Computed values

We ran r²SCAN+rVV10 on ZnGa2Te2Se2 (C2, No. 5) and found that its 3d-projected electron count per Zn site in the occupied bands is 10, its VBM-referenced center of mass of the occupied Zn 3d partial DOS is -6.97 eV, its 4s-projected electron count per Ga site in the occupied bands is 1.1, its VBM-referenced center of mass of the occupied Ga 4s partial DOS is -7.25 eV, its 4p-projected electron count per Ga site in the occupied bands is 1.8 and its 5s-projected electron count per Te site in the occupied bands is 1.7.